| compound | symmetry | case | method | remark | axial ⁹¹Zr hyperfine coupling b (A∥ = a + 2b) [MHz] |
|---|---|---|---|---|---|
| monoclinic ZrO2 | P21/c | lanthanum dopant on a zirconium site (La(Zr)), charge 0, spin 1/2, about C1 symmetry, nucleus: Zr with 7 O at 2.01 to 2.34 Å, 2.12 Å from the atom with the most spin | PBEsol on HSE06 geometries | a lower, rearranged state exists; the isotropic part lacks core polarization | -1.39 |
| ordered Hf0.5Zr0.5O2 | Pc | pair made of an aluminum dopant on a hafnium site and a vacancy on the oxygen sublattice (Al(Hf)–V(O)), polar orthorhombic phase, Hf and Zr in alternate (001) planes, charge +2, spin 1/2, on the O site with 2 Hf and 2 Zr at a mean 2.19 Å, about C1 symmetry, nucleus: Zr with 7 O at 2.01 to 2.36 Å, 2.36 Å from the atom with the most spin | HSE06 hybrid DFT | the isotropic part lacks core polarization | -0.67 |